Simulation summary

With r2SCAN+D3(BJ), we obtain for a neutral vacancy on the S sublattice (site 3 of 7) in ordered SnS1.75Se0.25 (P1) (vs. pure elements, 24 atoms/cell) a formation energy E_f of 2.07 eV.